According to HISS, the BaV₂O₆ (010) surface [No. 12] (film thickness 3.7 Å) has an E_vac − E_VBM of 8.75 eV.
At the DFT (PBEsol) level, the Ti₃MoIr₂ (100) surface [No. 65] (film thickness 6.5 Å) shows a surface formation energy of 2.68 J/m².
According to DFT-LDA, the Sc₂ZrO (11-20) surface [No. 194] (film thickness 7.9 Å) (remark: doubtful: it includes the strain energy of another functional's geometry) has a surface formation energy of 1.70 J/m².
According to DFT (PBEsol), Cd4ZnHg3Se4Te4 [Cm] has a CdZnSeTe–CdHgSeTe mixing energy (R3m endmembers as reference) of -2.737 meV per atom.
According to r2SCAN meta-GGA, a (110) film of AgZnTe2 (about 9 Å thick) has a vacuum work function of 5.50 eV.
In the lab, GaSb (cubic, F-43m) shows an electron affinity of 4.06 eV (300 K). According to LAK, the (001) surface of GaSb [P42/mnm] (8.7 Å film) has a CBM depth below vacuum of 4.02 eV.
At the PET-OMat-S (machine-learned potential) level, Fe13Co2Ir [P4/mmm] shows a Debye temperature derived from elastic moduli of 452.0 K.
At the mBEEF level, the MgBe₂Te₃ (010) surface [No. 9] (film thickness 6.3 Å) (remark: doubtful: it includes the strain energy of another functional's geometry) shows a surface formation energy of 0.40 J/m².